Simulation summary

Formula	Space group	System	Method	Result
Y4Au3Zn	No. 123	(110) surface, 7.5 Å thick film	r2SCAN	nearest-neighbor distance averaged over all atoms 3.008 angstrom; vertical distance between the film's topmost and bottommost nuclei 5.078 angstrom; minimum atomic pair distance r_min 2.918 angstrom
CaO3	No. 41	-	HSE06	E_f -1.45 eV/atom
Bi3Te4	No. 166	free-standing 2D crystal, 2 ML	HSEsol	E_vac − E_F 4.42 eV
Hf2WTiC4	No. 160	neutral Ti-on-W antisite defect, 32-atom host supercell, chemical potentials taken from the elemental phases	r2SCAN+SOC	formation energy -2.45 eV